Calculated properties

crystal  space group  case  method  remark  result  measured
titanium telluride Ti2Te  I4/mmm, no. 139  (100)-oriented surface, 8.7 Å slab  r²SCAN  -  surface formation energy 1.44 J/m2  -
Ag2GeS2Te  Imm2  (010) surface, 17.8 Å film  HISS  -  electron affinity χ 4.39 eV  -
Ta3W4Mo2  P-3m1  (0001) surface, 16.5 Å film  WC  doubtful: it includes the strain energy of another functional's geometry  surface formation energy 3.51 J/m2  -
mercury zinc selenide HgZnSe2  P3m1, no. 156  -  HSE  -  theoretical max. energy gap near E_F 0.487 eV; theoretical HOMO-LUMO gap 0.487 eV  -
GeS2  I-42d  -  HSE  -  theoretical max. energy gap near E_F 3.801 eV; theoretical HOMO-LUMO gap 3.801 eV  GeS2 (amorphous): optical gap = 3.07 eV (298 K, Tauc gap)
AlGa3S4F4  P3m1, no. 156  -  HSE06+D3  doubtful  direction-averaged hole mass m_h (harmonic mean) 0.563 m_0  -
rubidium rhenium iodide Rb2ReI6  Fm-3m, no. 225  (111)-oriented surface, 19.4 Å slab  HSE12  not the ground state  maximum spin magnetic moment on a single atom 2.468 Bohr magnetons  -
barium gold nitride Ba2AuN2  C2/c, no. 15  -  r²SCAN  -  closest atom–atom distance 1.272 Å  -
La2NSeF(110) slab  C2/m, no. 12  11.4 Å slab  vdW-DF3-opt1  -  electron affinity χ 2.72 eV  -
Mo3WS4Se4  Pm, no. 6  -  B3PW91  -  theoretical energy band gap 1.95 eV  -
Mo4SSe3Te4  P1, no. 1  neutral V_Te center (site 2 of 4), 24-atom supercell, referenced to the pure elements  PET-MAD-S 1.6 (machine-learned potential)  doubtful: it includes the strain energy of another functional's geometry  formation enthalpy 2.09 eV  -
Ta2W3S5Se5  Cm, no. 8  P_Se center (site 1 of 5), 1 out of 15  TM  -  density of states within about 0.4 eV of the Fermi energy 0.325 states/eV per atom  -